At the r2SCAN+rVV10 level, Cd3TeO5 (Immm) shows a net moment of 0.00 μB per atom.